freestanding Hf₀.₅Zr₀.₅O₂ membrane with (011) faces and 8 cation layers, derived from the polar oIII polymorph (Pca2_1), polar axis c, Hf and Zr in alternate planes, with 3 × (O replaced by NH) on each face per 37 Å² cell
functional: PBEsol on r2SCAN+rVV10 geometries
remark: not checked against measurements; it may have no barrier to the lower form; sensitive to the arrangement of H; only metastable
E_vac at the face with positive polarisation charge referenced to E_vac at the face with negative polarisation charge: -0.56 eV

freestanding HfO₂ membrane with (111) faces and 10 cation layers, derived from the polar oIII polymorph (Pca2_1), polar axis c, with 4 H2O taken up on each face and 1 × (H⁺ taken off on the positive face and H⁺ added on the negative face) per 45 Å² cell
functional: PBEsol on r2SCAN+rVV10 geometries
remark: not checked against measurements; some molecules are loosely bound and turn easily; sensitive to the arrangement of H
E_vac at the face with positive polarisation charge referenced to E_vac at the face with negative polarisation charge: 1.21 eV